Q: What does ωB97X-D3(BJ) give for the gas-phase ligand exchange Ga(CH3)3 + SiF4 → Ga(CH3)2F + SiF3CH3?
A: The bond length r(Ga–C) (reactant 1, reacting bond) is 1.97 angstrom, the Mayer bond order of the first reactant's reacting gallium–carbon bond is 1.03, the q$_{Hirshfeld}$(Ga) in the first reactant is 0.52 e, the bond distance d(Si–F) (reactant 2, reacting bond) is 1.57 angstrom, the BO_Mayer(Si–F) of the reacting bond in reactant 2 is 1.20 and the Hirshfeld partial charge on the Si atom of the second reactant is 0.69 e.

Task: estimate the ωB97X-D3(BJ) result for gaseous GaMe3(thf) (name: trimethyl(tetrahydrofuran)gallium).
Answer: central atom–ligand distance d(Ga–C) 1.994 angstrom, d(Ga–O) 2.161 angstrom, smallest C–Ga–C bond angle 118 °, largest C–Ga–C bond angle 119 °, smallest ∠(C–Ga–O) 97 ° and largest ∠C–Ga–O 98 °

Q: What does ωB97X-D3(BJ) give for the prereaction complex for gas-phase formation of Ga(C$_{2}$H$_{5}$)$_{2}$(CH$_{3}$S) and C$_{2}$H$_{6}$ from Ga(C$_{2}$H$_{5}$)$_{3}$ and CH$_{3}$SH by protonolysis (singlet state)?
A: The Ga–C distance (bond broken in the reaction) is 2.00 angstrom, the Mayer bond order (MBO) of the Ga–C bond cleaved during the reaction is 0.99, the H–S distance (bond broken in the reaction) is 1.34 angstrom, the Mayer bond order (MBO) of the H–S bond cleaved during the reaction is 0.95, the Ga–S distance (bond formed in the reaction) is 2.58 angstrom and the Mayer bond order of the Ga–S bond formed in the reaction is 0.36.